Computed values

Calculations on NaAsTe2 (C2) with G0W0@r²SCAN yield a minimum direct gap from r²SCAN-based G₀W₀ of 1.44 eV and a minimum direct gap minus fundamental gap from G0W0 on top of r2SCAN of 0.29 eV.
Calculations on cubic ReO3 with PBEsol yield an electrical resistivity of a square nanowire 8 nm wide at 300 K of 11.7 μΩ-cm.
With r²SCAN, we obtain for InTiNbN4 (No. 46) a ΔHf of -0.97 eV/atom.
Calculations on La2Ti2O7 (No. 36) with r²SCAN yield a theoretical band-gap energy of 3.30 eV. Experimentally, La2Ti2O7 (P21) has an optical gap of 4.0 eV.
Calculations on CaNiAsH2 (P-6m2) with PBEsol yield a phonon-limited resistivity along the most conductive direction at 300 K of 18.49 μΩ-cm, an electrical resistivity anisotropy ratio (max/min) of 1.05, a phonon contribution to the electrical resistivity at 77 K (Ziman formula) of 2.68 μΩ-cm, a phonon-limited TCR at 300 K of 0.42 % per K, a Drude transport lifetime τtr at T = 300 K of 13.4 fs and a PBEsol plasma energy of 4.41 eV.
Calculations on CoAs (No. 194) with r²SCAN yield a ΔHf of -0.16 eV/atom. Experimentally, CoAs (Pnma) has a formation enthalpy of -40.6 kJ/mol (298.15 K).
Calculations on CsIF (No. 139) with r²SCAN yield a high-frequency dielectric constant of 2.98, a frequency of the lowest Γ-point optical mode of 30 cm⁻¹, a highest Γ-point phonon frequency including LO–TO splitting of 275 cm⁻¹, a frequency of the softest polar mode of 53 cm⁻¹ and a zero-frequency birefringence of 1.78.
With r²SCAN+rVV10, we obtain for ordered GeTe0.5Se0.5 (No. 8) a total magnetic moment per atom of 0.00 μB/atom.
Calculations on BaTi4S8 (No. 166) with PBEsol yield a density ρ of 3.26 g/cm^3 and a DOS at the Fermi level of 0.41 per eV per atom.
With r²SCAN, we obtain for Li4Tl (I4/m) a highest Γ-point phonon frequency without LO–TO splitting of 344 cm⁻¹, a min. optical phonon freq. of 144 cm⁻¹ and an RMS phonon frequency of 242 cm⁻¹.
Calculations on HfOCl2 (No. 71) with HSE06 yield a theoretical band-gap energy of 3.85 eV.
Calculations on Cu4MgS3 (No. 215) with HSE06 yield a density ρ of 4.95 g/cm^3 and an energy above the lowest-energy combination of other phases of 381 meV/atom.